| compound | case | method | remark | d(Ru–C) at the transition state for the bond being cleaved [Å] | transition-state imaginary-mode wavenumber with immobile slab atoms, sign dropped [cm⁻¹] | net charge on the adsorbate at the saddle point (Bader partitioning) [e] | zero-point vibrational energy correction to the forward reaction barrier [eV] |
|---|---|---|---|---|---|---|---|
| reaction Ru(cymene)(chd)* → Ru(chd)* + cymene* on Ru(0001) precovered with 5.0 H per nm² | 1.59 nm² cell, chd: 1,3-cyclohexadiene, cymene: p-cymene | rev-vdW-DF2 | the search may have missed a lower arrangement of the layer; DFT didn't follow the whole path | 2.28 | 58 | -0.24 | -0.05 |